r2SCAN+rVV10 run on GaEt3 adsorbed on chlorinated monoclinic HfO2(-111), with 2.3 terminal Cl and 6.9 bridging Cl per nm², coverage 0.76 per nm², intact finished: adsorption-induced deformation energy of the surface = 0.01 eV, energy cost of distorting the adsorbate from its free geometry to its adsorbed geometry = 0.04 eV, adsorbate-surface interaction energy E_int at the adsorbed geometry = -0.76 eV, nonlocal dispersion contribution to the adsorption energy = -0.47 eV
r2SCAN+rVV10 run on PCl3 adsorbed on amorphous SiO2 with 4.1 OH per nm², coverage 0.69 per nm², intact (remark: one small patch, and a learned potential made the glass; the surface is metastable, as it has a lower form) finished: adsorption-induced deformation energy of the surface = 0.02 eV, energy cost of distorting the adsorbate from its free geometry to its adsorbed geometry = 0.01 eV, adsorbate-surface interaction energy E_int at the adsorbed geometry = -0.66 eV, nonlocal dispersion contribution to the adsorption energy = -0.39 eV, ΔE_ZPE on adsorption = 0.01 eV, ω_max of the adsorbate (harmonic) = 504 cm-1
r2SCAN+rVV10 run on iPrOH adsorbed on amorphous Al2O3 with 7.2 OH per nm², coverage 0.90 per nm², intact (remark: one small patch, and a learned potential made the glass; the surface is metastable, as it has a lower form) finished: adsorption-induced deformation energy of the surface = 0.35 eV, energy cost of distorting the adsorbate from its free geometry to its adsorbed geometry = 0.09 eV, adsorbate-surface interaction energy E_int at the adsorbed geometry = -1.68 eV, nonlocal dispersion contribution to the adsorption energy = -0.29 eV
r2SCAN+rVV10 run on TiCl4 on the TiN(111) surface with a full monolayer of F substituting for the next N layer, coverage 1.08 per nm², intact (remark: an idealized termination) finished: adsorption-induced deformation energy of the surface = 0.00 eV, energy cost of distorting the adsorbate from its free geometry to its adsorbed geometry = 0.00 eV, adsorbate-surface interaction energy E_int at the adsorbed geometry = -0.42 eV, nonlocal dispersion contribution to the adsorption energy = -0.33 eV, ΔE_ZPE on adsorption = 0.01 eV, ω_max of the adsorbate (harmonic) = 499 cm-1
r2SCAN+rVV10 run on H2O adsorbed on Cl-terminated Si(111), with one Cl on each top Si atom, coverage 0.87 per nm², intact finished: adsorption-induced deformation energy of the surface = 0.00 eV, energy cost of distorting the adsorbate from its free geometry to its adsorbed geometry = 0.00 eV, adsorbate-surface interaction energy E_int at the adsorbed geometry = -0.14 eV, nonlocal dispersion contribution to the adsorption energy = -0.06 eV, ΔE_ZPE on adsorption = 0.03 eV, ω_max of the adsorbate (harmonic) = 3893 cm-1
r2SCAN+rVV10 run on Pt(MeCp)Me3 adsorbed on amorphous Si3N4 with 4.3 NH2 and 4.3 NH per nm², coverage 0.86 per nm², intact (remark: one small patch, and a learned potential made the glass; the surface is metastable, as it has a lower form) finished: adsorption-induced deformation energy of the surface = 0.02 eV, energy cost of distorting the adsorbate from its free geometry to its adsorbed geometry = 0.03 eV, adsorbate-surface interaction energy E_int at the adsorbed geometry = -0.82 eV, nonlocal dispersion contribution to the adsorption energy = -0.50 eV